1. Zr₃₁CrO₁₅N₃₃ (space group P1): r2SCAN bulk modulus 207 GPa
2. KTi5O4Te2 (space group P4/mmm): PBEsol magnetic moment 0.00 μB per atom
3. Pd₁₂Cu₄Se₃S₄(1 1 0) (space group I4̄3m): RPBE adsorption energy of H by RPBE -0.37 eV
4. SmThGe2 (space group Amm2): r2SCAN volume 25.1 Å³ per atom
5. AlPd₄Ca (space group I4/mmm): r2SCAN volume 16.2 Å³ per atom
6. CuNiH (space group P4/nmm): HSE06 calculated band gap 0.00 eV
7. AgBaLiGeS₄ (space group P4̄2₁m): r2SCAN+rVV10 shear modulus 22 GPa, Young's modulus 58 GPa
8. Fe₃Si₄O₁₂H₂ (space group P1): r2SCAN+U+rVV10 (remark: the magnetic order is undecided) largest atomic moment 3.46 μB, magnetisation 0.61 T, lead of parallel spins over the best other order 0.0 meV per magnetic atom
9. In₂Si₄O₉ (space group P6₃/m): r2SCAN formation energy -2.48 eV per atom
10. In₄AgLi₃S₈ (space group P4̄): r2SCAN shear modulus 17 GPa, Young's modulus 45 GPa
11. AlTeI (space group Pnma), Al-site Be (Be_Al): the study of a defect (r2SCAN+rVV10, along one configuration coordinate) width of the defect's emission band at half its height, at 300 K 0.37 eV, defect's Huang-Rhys factor 18.0
12. CuKRb₄O₃ (space group Immm): r2SCAN formation energy -1.09 eV per atom